When ordered Ta₀.₇₅Nb₀.₂₅Ru (I4/mmm) (uniaxial strain ∥ [001]: +1.2%) is calculated with MACE-MPA-0 (machine-learned potential), the volume is 16.3 Å³ per atom.
When Ni3Si (Pm-3m) is calculated with DFT-PBE, the volume is 10.8 Å³ per atom.
When EuOs₂Ga₁₀ (Cmcm) is calculated with PBE+U, the ΔEf is -0.22 eV per atom.
When SbTaC2 (P3m1) is calculated with MACE-MPA-0 (machine-learned potential) (remark: doubtful: it includes the strain energy of another functional's geometry), the ΔEf is 0.59 eV per atom.
When CdHgSeTe (I-4m2) is calculated with RPBE, the calculated band-gap energy is 0.00 eV.
When Mn₂CoNi (Pmmm) (12 GPa) is calculated with DFT-PBEsol, the density of electronic states g(E) within roughly 0.4 eV on either side of the Fermi level is 1.232 states/eV per atom and the maximum spin magnetic moment on a single atom is 1.911 μB.
When Gd₂WBC (P4₂/mnm) is calculated with PBE+U, the a is 5.985 Å and the unit cell dimension c is 9.934 Å.
We ran SevenNet-l3i5 (machine-learned potential) on Ni₃Pd (P6₃/mmc) and found that its volume is 12.1 Å³ per atom.
When CuGe₃Se₃Te (P4/mmm) is calculated with DFT-PBEsol, the density of electronic states g(E) within roughly 0.2 eV on either side of the Fermi level is 0.448 states/eV per atom.
When CuBiH₄ (Cmmm) is calculated with optB88-vdW, the volume is 11.5 Å³ per atom.
When ordered Cd₀.₅Zn₀.₅S (P6̄m2) is calculated with HSE06@PBE, the calculated minimum direct band gap is 1.304 eV.
We ran SevenNet-0+D3(BJ) (machine-learned potential) on YAl₂N₃ (Cmc2₁) (under uniaxial strain of +2% in the [010] direction, other dimensions fixed) and found that its E_strained − E_unstrained is 3.703 meV per atom and its σ_uniaxial (tensile > 0) is 4.757 GPa.
We ran DFT-PBEsol on NbVN₂ (Pmm2) (uniaxial strain ∥ [100]: -1.5%) and found that its calculated band-gap energy is 0.00 eV.
When TaNbN (P3m1) (uniaxial strain ∥ [0001]: -0.5%) is calculated with DFT-PBEsol, the volume is 13.3 Å³ per atom.
We ran GLLB-SC on RbScHf₂O₆ (Amm2) and found that its calculated minimum direct band gap is 6.848 eV.
When Fe₂Pt₃Ni₃ (P4̄m2) is calculated with vdW-DF-cx, the volume is 12.7 Å³ per atom.
We ran DFT-r2SCAN on Co₂Te₃ (R3̄) and found that its density of electronic states g(E) within roughly 0.2 eV on either side of the Fermi level is 0.344 states/eV per atom, its electron spin polarization in an energy window around EF is 3.63 % and its maximum spin magnetic moment on a single atom is 1.681 μB.
When ZrN (zirconium(III) nitride) (P6₃/mmc) is calculated with PET-OMat-S (machine-learned potential), the GH is 138.9 GPa, the E_VRH is 346.9 GPa, the c11 is 439.8 GPa, the c12 is 135.6 GPa, the c13 is 113.7 GPa and the c33 is 468.1 GPa. In experiments on ZrN (NaCl type, Fm-3m), the shear modulus is 159 GPa. In experiments on ZrN (fcc, Fm-3m), the Young's modulus is 510 GPa.
When Zn₂Sn₂C₃ (R3m) is calculated with SevenNet-l3i5 (machine-learned potential), the ΔEf is 0.80 eV per atom.
When CoAl₂ (P3̄m1) is calculated with DFT-r2SCAN, the volume is 13.4 Å³ per atom.
When Cs₂CdPbH₆ (Fm3̄m) is calculated with DFT-PBEsol, the ν (Hill average) is 0.235, the polycrystalline longitudinal elastic wave velocity vl is 3.221 km s⁻¹, the polycrystalline shear wave velocity is 1.897 km s⁻¹ and the Debye characteristic temperature from elastic data is 243.4 K.
When FeCuSi₂ (Pmn2₁) is calculated with DFT-PBEsol, the net magnetization is 0.24 μB/atom.
We ran DFT-PBE on Fe₃GaBi (R3̄m) (+0.8% equibiaxial strain in (0001)) and found that its a is 5.407 Å, its unit cell dimension c is 18.53 Å, its density is 9.476 g/cc, its average nearest-neighbor distance is 2.576 Å, its minimum distance from Bi to its nearest neighbors is 2.738 Å and its longest center-to-vertex distance in the Bi coordination polyhedron is 3.551 Å.
We ran PET-OMat-S (machine-learned potential) on Ta₄Nb₃C₇ (R3m) (+1% equibiaxial strain in (0001)) and found that its volume is 11.4 Å³ per atom.